[HSE06@PBE] trigonal ordered In0.5Ga0.5S (P3m1), free-standing 2D crystal, 1L (remark: doubtful): electron affinity (EA) = 3.9 eV
[r²SCAN] rhombohedral Bi2Se3, free-standing 2D crystal, 2 ML: electron affinity (EA) = 5.0 eV
[PBE+D3(BJ)] HfSSe (P3m1), sheet, 3 layers: electron affinity (EA) = 5.1 eV
[GGA-PBEsol] alpha-HgS, (10-10) facet, slab thickness = 11.9 Å: electron affinity (EA) = 4.4 eV
[WC] Sc2F3Br3, free-standing 2D crystal (remark: doubtful): electron affinity (EA) = 3.2 eV
[optB88-vdW] Pb6SeS5 (C2/m), (010) surface, 19.2 Å film: electron affinity (EA) = 4.2 eV
[GGA-PBEsol] Ga4AlP5 (Imm2), (100) surface, 7.8 Å film: electron affinity (EA) = 4.2 eV
[DFT-LDA] tetragonal AlTaO4 (I-4m2), (100) facet, slab thickness = 7.6 Å: electron affinity (EA) = 4.2 eV
[GGA-PBEsol] hexagonal RbSrCO3F (P-6m2), (11-20) facet, slab thickness = 13.2 Å: electron affinity (EA) = 1.6 eV
[GGA-PBE] rhombohedral InAlSe3 (R32), (10-10) facet, slab thickness = 3.9 Å: electron affinity (EA) = 4.5 eV
[revTPSS] hexagonal PbTe (P6_3/mmc), (010) facet, slab thickness = 15.5 Å: electron affinity (EA) = 4.2 eV; vs measured: PbTe (cubic, Fm-3m): electron affinity = 4.6 eV (298 K)
[rVV10] 2H-WTe2 (P63/mmc), sheet, 1 layer: electron affinity (EA) = 3.8 eV